Crystal & Case & Functional & Result \\
\hline
fourth transition state in the aqueous cleavage of the Ge-Sn bond of GeF3-SnH3 (a cluster model of GeSn) by HF & 3 further explicit waters, etchant at 1 mol/L, associative path; at this point: H transfer & ωB97M-V/SMD//B3LYP-D4 & intrinsic atomic orbital charge on the central Ge 1.95 e; intrinsic atomic orbital charge on the leaving Sn -0.07 e \\
the third transition state in the aqueous cleavage of the Ge-Ge bond of Ge(GeH3)(OH)2-GeH3 (a cluster model of germanium) by H3PO4 & 3 further explicit waters, etchant at 1 mol/L, associative path; at this point: 2 H transfers & ωB97M-V/SMD//B3LYP-D4 & intrinsic atomic orbital charge on the central Ge 1.34 e; intrinsic atomic orbital charge on the leaving Ge -0.21 e \\
third transition state in the aqueous cleavage of the Ge-Si bond of Ge(SiH3)(OH)2-SiH3 (a cluster model of SiGe) by water (helped by ethylenediamine) & 3 further explicit waters, etchant at 1 mol/L, associative path; at this point: H transfer & ωB97M-V/SMD//B3LYP-D4 & intrinsic atomic orbital charge on the central Ge 1.29 e; intrinsic atomic orbital charge on the leaving Si -0.04 e \\
third transition state in the aqueous cleavage of the Ge-Ge bond of Ge(GeH3)(OH)2-GeH3 (a cluster model of germanium) by OH⁻ & 3 further explicit waters, etchant at 1 mol/L, associative path; at this point: H transfer & ωB97M-V/SMD//B3LYP-D4 & intrinsic atomic orbital charge on the central Ge 1.31 e; intrinsic atomic orbital charge on the leaving Ge -0.06 e \\